Calculated properties

formula & case & functional & remark & activation energy for the domain wall to step through the defect (easier direction) [eV] & ΔE‡ of the domain-wall step through the defect, harder direction [eV] & overall activation energy for the domain wall to cross the defect, easier direction [eV] & overall energy barrier for the domain wall to pass the defect, harder direction [eV] \\
\hline
positively charged hydrogen interstitial bound to N at the 180° domain wall on the (213̄0) plane of wurtzite AlN & kinked IDB*, kink spacing 2½ cells, migrating by kink motion, charge state +1, one defect per 123 Å² of wall & PBEsol on r²SCAN+rVV10 geometries & not checked against measurements; a lower path may be missing; uncorrected for its images' field, which can attract the wall & 0.896 & 0.898 & 1.948 & 2.007 \\